First-principles data

When a 6-layer stack of BN in Ab Bc Ab Ca Ab Bc stacking (bottom-up stacking notation, uppercase anions) is calculated with r2SCAN+rVV10, the unit-cell parameter frozen at the single-layer value is 2.498 Å, the electrostatic potential of the top vacuum region relative to the bottom one is 114.6 mV and the out-of-plane polarization P_2D (positive upward) is 1.015 pC/m. We ran rev-vdW-DF2 on a bilayer of α-In2Se3-type In2Te3 (fourfold side down) on α-In2Se3-type In2Te3 (fourfold side up) sliding from AcBbA BaAcB to AcBbA CbBaC stacking (bottom-up stacking notation, uppercase anions) (remark: not checked against measurements) and found that its unit-cell parameter frozen at the single-layer value is 4.347 Å. We ran r2SCAN+rVV10 on a bilayer of GaSe-type Ga2SSe (S-Ga-Ga-Se from the bottom) on GaS sliding from AbbA BaaB to AbbA CbbC stacking (sites lettered from the bottom, anions in capitals, strained to a common lattice) (remark: not checked against measurements) and found that its unit-cell parameter is 3.618 Å, its isotropic in-plane strain imposed on the GaS layer is 1.18 %, its biaxial strain of the GaSe-type Ga2SSe (S-Ga-Ga-Se from the bottom) layer is -1.25 %, its magnitude of the electrostatic potential step across a lone GaSe-type Ga2SSe layer on this lattice is 0.214 V, its change in the vacuum-to-vacuum electric potential difference, top minus bottom is 0.7 mV and its switchable 2D polarisation (half the magnitude of the change in vertical dipole per unit area) is 0.003 pC/m. When a parallel WSi2N4 bilayer with the top layer sliding from AbBcBbA BcCaCcB to AbBcBbA CaAbAaC stacking (under a normal load of 1 GPa, stacking sequence read from the bottom, uppercase = anion) is calculated with optB86b-vdW (remark: not checked against measurements), the unit-cell parameter frozen at the single-layer value is 2.908 Å, the change in the vacuum-to-vacuum electric potential difference, top minus bottom is -349.5 mV, the switchable 2D polarisation (half the magnitude of the change in vertical dipole per unit area) is 1.547 pC/m, the max. interlayer shear stress is 630 MPa, the 2D elastic stiffness c11 (single layer) is 559.0 N/m and the 2D elastic stiffness c12 (single layer) is 156.9 N/m. We ran DFT (LDA) on SnSSe over PtSe2 (Se, Sn and S planes from the bottom up) under AbC AbC-to-AbC BcA sliding (bottom-up stacking notation, uppercase anions, strained into a commensurate 1×1 cell) (remark: not checked against measurements) and found that its unit-cell parameter is 3.687 Å, its change in the vacuum-to-vacuum electric potential difference, top minus bottom is -132.1 mV, its switchable 2D polarisation (half the magnitude of the change in vertical dipole per unit area) is 0.585 pC/m, its sliding barrier relative to AbC BcA stacking is 33.17 meV per unit cell, its sliding barrier per area (out of AbC BcA stacking) is 2.818 meV/Å² and its barrier to interlayer sliding from the AbC AbC stacking order is 28.29 meV per unit cell. We ran r2SCAN+rVV10 on an untwisted (0°) bilayer of CdCl2 atop HfSe2 under in-plane interlayer translation from AbC AbC to AbC BcA (bottom-up stacking notation, uppercase anions, strained into a commensurate 1×1 cell) (remark: not checked against measurements) and found that its unit-cell parameter is 3.769 Å, its isotropic in-plane strain imposed on the HfSe2 layer is 0.54 %, its isotropic in-plane strain imposed on the CdCl2 layer is -1.15 %, its change in the vacuum-to-vacuum electric potential difference, top minus bottom is -37.9 mV, its switchable 2D polarisation (half the magnitude of the change in vertical dipole per unit area) is 0.168 pC/m and its interlayer binding energy (AbC AbC stacking) is 13.80 meV/Å². We ran DFT (LDA) on a bilayer of H-WSeTe (Se-W-Te from the bottom) on H-WSeTe (Te-W-Se from the bottom) sliding from AbA BaB to AbA CbC stacking (bottom-up stacking notation, uppercase anions) (remark: not checked against measurements) and found that its unit-cell parameter frozen at the single-layer value is 3.363 Å, its sliding barrier E_b from the AbA BaB state is 30.36 meV per unit cell, its energy barrier per unit area for sliding out of AbA BaB stacking is 3.100 meV/Å², its energy barrier E_b for sliding away from the AbA CbC registry is 7.68 meV per unit cell and its peak shear stress τ_peak for interlayer slip from AbA BaB stacking is 641 MPa. When a bilayer of GaSe-type GaInS2 (S-Ga-In-S from the bottom) on HfSe2 sliding from AbC AccA to AbC BaaB stacking (bottom-up stacking notation, uppercase anions, strained into a commensurate 1×1 cell) is calculated with r2SCAN+rVV10 (remark: not checked against measurements), the unit-cell parameter is 3.728 Å, the isotropic in-plane strain imposed on the HfSe2 layer is -0.54 %, the biaxial strain of the GaSe-type GaInS2 (S-Ga-In-S from the bottom) layer is 0.51 %, the magnitude of the electrostatic potential step across a lone GaSe-type GaInS2 layer on this lattice is 0.381 V, the change in the vacuum-to-vacuum electric potential difference, top minus bottom is -53.7 mV and the switchable 2D polarisation (half the magnitude of the change in vertical dipole per unit area) is 0.238 pC/m. We ran r2SCAN+rVV10 on a bilayer of H-MoSeTe (Se-Mo-Te from the bottom) on H-MoSeTe (Te-Mo-Se from the bottom) sliding from AbA BaB to AbA CbC stacking (bottom-up stacking notation, uppercase anions) (remark: not checked against measurements) and found that its unit-cell parameter frozen at the single-layer value is 3.418 Å, its magnitude of the electrostatic potential step across a lone H-MoSeTe layer on this lattice is 0.788 V, its interlayer adhesion energy in AbA BaB stacking is 21.66 meV/Å², its sliding barrier E_b from the AbA BaB state is 20.50 meV per unit cell, its energy barrier per unit area for sliding out of AbA BaB stacking is 2.026 meV/Å² and its energy barrier E_b for sliding away from the AbA CbC registry is 10.80 meV per unit cell. We ran optB86b-vdW on a 6-layer WSe2 film with layer sequence AbA CaC AbA BcB AbA BcB (bottom-up stacking notation, uppercase anions) (remark: not checked against measurements) and found that its unit-cell parameter frozen at the single-layer value is 3.297 Å, its electrostatic potential of the top vacuum region relative to the bottom one is -50.6 mV and its out-of-plane polarization P_2D (positive upward) is -0.448 pC/m. We ran r2SCAN+rVV10 on the bilayer of WSSe (Se-W-S from the bottom) over WSSe (S-W-Se from the bottom) along the sliding path from AbA BcB to AbA CaC (anion sites in capitals, lowest plane first, at a biaxial strain of +2%) (remark: not checked against measurements) and found that its lattice constant (fixed at the monolayer value under this strain) is 3.301 Å, its magnitude of the electrostatic potential drop across a lone WSSe layer on this lattice is 0.696 V, its change in the vacuum-to-vacuum electric potential difference, top minus bottom is 85.1 mV, its switchable 2D polarisation (half the magnitude of the change in vertical dipole per unit area) is 0.377 pC/m, its binding energy per area between adjacent layers is 20.67 meV/Å² and its barrier to relative in-plane translation of the layers is 13.89 meV per unit cell. When a bilayer of MoSSe (Se-Mo-S from the bottom) on MoSSe (S-Mo-Se from the bottom) sliding from AbA BcB to AbA CaC stacking (at +2% biaxial strain, sites lettered from the bottom, anions in capitals) is calculated with DFT (LDA) (remark: not checked against measurements), the lattice constant (fixed at the monolayer value under this strain) is 3.245 Å, the change in the vacuum-to-vacuum electric potential difference, top minus bottom is 123.5 mV, the switchable 2D polarisation (half the magnitude of the change in vertical dipole per unit area) is 0.547 pC/m, the barrier to relative in-plane translation of the layers is 19.78 meV per unit cell, the energy barrier per unit area for interlayer sliding is 2.169 meV/Å² and the max. interlayer shear stress is 593 MPa. When an antiparallel bilayer of boron phosphide sliding from Ab Ba to Ab Cb stacking (sites lettered from the bottom, anions in capitals) is calculated with optB86b-vdW (remark: not checked against measurements), the unit-cell parameter frozen at the single-layer value is 3.212 Å. We ran rev-vdW-DF2 on a parallel bilayer of GaSe-type InS on ZrSe2 sliding from AbC AbbA to AbC BccB stacking (bottom-up stacking notation, uppercase anions, strained into a commensurate 1×1 cell) (remark: not checked against measurements) and found that its unit-cell parameter is 3.823 Å, its change in the vacuum-to-vacuum electric potential difference, top minus bottom is -28.6 mV and its switchable 2D polarisation (half the magnitude of the change in vertical dipole per unit area) is 0.127 pC/m. When a bilayer of BiTeI (I-Bi-Te from the bottom) on BiTeI (Te-Bi-I from the bottom) sliding from AbC AbC to AbC BcA stacking (bottom-up stacking notation, uppercase anions) is calculated with rev-vdW-DF2 (remark: not checked against measurements), the unit-cell parameter frozen at the single-layer value is 4.354 Å. We ran DFT-PBEsol on a one-layer AgSbP2Se6 sheet adopting the CuInP2S6 structure (P↓, relaxed from a polar initial configuration) (remark: not checked against measurements) and found that its unit-cell parameter is 6.542 Å, its distance between the top and bottom atomic planes is 3.49 Å, its out-of-plane polarization P_2D (positive upward) is 2.21 pC/m and its electrostatic potential jump across the slab, top minus bottom vacuum is 0.250 V. We ran r2SCAN+rVV10 on a bilayer of PtSSe (S-Pt-Se from the bottom) on GaS sliding from AbbA BcA to AbbA CaB stacking (bottom-up stacking notation, uppercase anions, strained into a commensurate 1×1 cell) (remark: not checked against measurements) and found that its unit-cell parameter is 3.591 Å, its isotropic in-plane strain imposed on the GaS layer is 0.40 %, its equibiaxial strain of the PtSSe layer, stacked S-Pt-Se from the bottom is -0.44 %, its magnitude of the electrostatic potential drop across a lone PtSSe layer on this lattice is 0.737 V, its change in the vacuum-to-vacuum electric potential difference, top minus bottom is 106.2 mV and its switchable 2D polarisation (half the magnitude of the change in vertical dipole per unit area) is 0.470 pC/m. We ran r2SCAN+rVV10 on a parallel bilayer of GaSe sliding from AbbA BccB to AbbA CaaC stacking (under a vertical pressure of 2 GPa, sites lettered from the bottom, anions in capitals) (remark: not checked against measurements) and found that its unit-cell parameter frozen at the single-layer value is 3.751 Å, its change in the vacuum-to-vacuum electric potential difference, top minus bottom is 65.7 mV, its switchable 2D polarisation (half the magnitude of the change in vertical dipole per unit area) is 0.291 pC/m, its barrier to relative in-plane translation of the layers is 30.52 meV per unit cell, its energy barrier per unit area for interlayer sliding is 2.505 meV/Å² and its 2D elastic stiffness c11 (single layer) is 84.3 N/m. When 6L WS2 with AbA-BcB-CaC-AbA-BcB-AbA stacking (bottom-up stacking notation, uppercase anions) is calculated with r2SCAN+rVV10, the unit-cell parameter frozen at the single-layer value is 3.173 Å, the electrostatic potential of the top vacuum region relative to the bottom one is -165.5 mV and the out-of-plane polarization P_2D (positive upward) is -1.465 pC/m. We ran rev-vdW-DF2 on a bilayer of α-In2Se3-type Ga2Te3 (fourfold side down) sliding from AbBcA BcCaB to AbBcA CaAbC stacking (bottom-up stacking notation, uppercase anions) (remark: not checked against measurements; a layer's own planes slip at some shifts, so it may keep its form only by symmetry) and found that its unit-cell parameter frozen at the single-layer value is 4.119 Å. We ran DFT (LDA) on a parallel MoSi2N4 bilayer with the top layer sliding from AbBcBbA BcCaCcB to AbBcBbA CaAbAaC stacking (under a normal load of 4 GPa, stacking sequence read from the bottom, uppercase = anion) (remark: not checked against measurements) and found that its unit-cell parameter frozen at the single-layer value is 2.878 Å, its change in the vacuum-to-vacuum electric potential difference, top minus bottom is -556.1 mV, its switchable 2D polarisation (half the magnitude of the change in vertical dipole per unit area) is 2.462 pC/m, its barrier to relative in-plane translation of the layers is 25.27 meV per unit cell, its energy barrier per unit area for interlayer sliding is 3.522 meV/Å² and its max. interlayer shear stress is 1059 MPa. When a parallel bilayer of GaSe-type AlS on GaS sliding from AbbA BccB to AbbA CaaC stacking (bottom-up stacking notation, uppercase anions, strained into a commensurate 1×1 cell) is calculated with rev-vdW-DF2 (remark: not checked against measurements), the unit-cell parameter is 3.583 Å, the change in the vacuum-to-vacuum electric potential difference, top minus bottom is 6.0 mV, the switchable 2D polarisation (half the magnitude of the change in vertical dipole per unit area) is 0.027 pC/m and the peak interlayer shear stress (out of AbbA CaaC stacking) is 288 MPa. We ran DFT-PBEsol on monolayer Ga2O3 in the α-In2Se3 structure (geometry optimized from a polar guess, CN 4 metal at the bottom and CN 6 metal at the top) (remark: not checked against measurements) and found that its unit-cell parameter is 3.042 Å, its distance between the top and bottom atomic planes is 4.48 Å, its height of the middle anion above the metals' mean is 0.246 Å, its out-of-plane polarization P_2D (positive upward) is -22.90 pC/m and its electrostatic potential jump across the slab, top minus bottom vacuum is -2.587 V. We ran DFT (LDA) on HfSSe over ZrS2 (S, Hf and Se planes from the bottom up) under AbC AbC-to-AbC BcA sliding (bottom-up stacking notation, uppercase anions, strained into a commensurate 1×1 cell) (remark: not checked against measurements) and found that its unit-cell parameter is 3.613 Å, its change in the vacuum-to-vacuum electric potential difference, top minus bottom is -30.6 mV, its switchable 2D polarisation (half the magnitude of the change in vertical dipole per unit area) is 0.135 pC/m, its barrier to interlayer sliding from the AbC AbC stacking order is 38.37 meV per unit cell, its areal sliding energy barrier out of AbC AbC stacking is 3.395 meV/Å² and its sliding barrier relative to AbC BcA stacking is 0.67 meV per unit cell.